Computed values

cesium strontium bromide [Pnma], -1.5% uniaxial strain along [010] by PBEsol -> me* 0.34 m0
Co2Cu [I4/mmm] by MACE-MPA-0 (machine-learned potential) -> lowest optical phonon frequency at Γ (imaginary shown as negative) 148.9 cm^-1